Computed values

We ran MACE-MPA-0+D3(BJ) (machine-learned potential) on Y3NbO7 (Pnma) and found that its shear modulus (Hill average) is 69.60 GPa, its Young's modulus (Hill average) is 177.8 GPa, its Poisson's ratio (Hill average) is 0.277, its longitudinal speed of sound in a polycrystal is 6.526 km/s, its transverse speed of sound in a polycrystal is 3.622 km/s and its elastic Debye temperature is 505.4 K. Measurements on Y3NbO7 (Fm-3m) find a Young's modulus of 236 GPa.
We ran MACE-MPA-0 (machine-learned potential) on LaRhGa (P-62m) and found that its shear modulus (Hill average) is 30.66 GPa, its Young's modulus (Hill average) is 81.92 GPa, its elastic constant C11 is 111.8 GPa, its elastic constant C12 is 55.49 GPa, its elastic constant C13 is 75.13 GPa and its elastic constant C33 is 122.2 GPa.
When SrTa2O6 (P4/mmm) is calculated with MACE-MPA-0 (machine-learned potential), the shear modulus (Hill average) is 87.58 GPa, the Young's modulus (Hill average) is 228.1 GPa, the elastic constant C11 is 387.0 GPa, the elastic constant C12 is 70.34 GPa, the elastic constant C13 is 110.0 GPa and the elastic constant C33 is 378.9 GPa.
When PdAgCuO4 (Imma) is calculated with MACE-MPA-0 (machine-learned potential), the shear modulus (Hill average) is 19.94 GPa, the Young's modulus (Hill average) is 55.74 GPa, the Poisson's ratio (Hill average) is 0.397, the longitudinal speed of sound in a polycrystal is 4.234 km/s, the transverse speed of sound in a polycrystal is 1.747 km/s and the elastic Debye temperature is 254.2 K.
We ran MACE-MPA-0 (machine-learned potential) on Ag3AuS2 (R32) and found that its shear modulus (Hill average) is 2.64 GPa, its Young's modulus (Hill average) is 7.73 GPa, its elastic constant C11 is 46.97 GPa, its elastic constant C12 is 35.76 GPa, its elastic constant C13 is 30.32 GPa and its elastic constant C33 is 32.43 GPa.
When Mg3RuPd2InGa2 (Amm2) is calculated with PET-MAD-S 1.6 (machine-learned potential), the shear modulus (Hill average) is 36.16 GPa, the Young's modulus (Hill average) is 95.90 GPa, the Poisson's ratio (Hill average) is 0.326, the longitudinal speed of sound in a polycrystal is 4.462 km/s, the transverse speed of sound in a polycrystal is 2.266 km/s and the elastic Debye temperature is 295.2 K.
When Y2NiPdSi (Imm2) is calculated with PET-OMat-S (machine-learned potential), the shear modulus (Hill average) is 34.17 GPa, the Young's modulus (Hill average) is 92.14 GPa, the Poisson's ratio (Hill average) is 0.348, the longitudinal speed of sound in a polycrystal is 4.780 km/s, the transverse speed of sound in a polycrystal is 2.305 km/s and the elastic Debye temperature is 288.3 K.
When Ti4Al3 (P6/mmm) is calculated with SevenNet-0 (machine-learned potential), the shear modulus (Hill average) is 35.41 GPa, the Young's modulus (Hill average) is 96.02 GPa, the elastic constant C11 is 154.0 GPa, the elastic constant C12 is 86.26 GPa, the elastic constant C13 is 87.32 GPa and the elastic constant C33 is 169.8 GPa.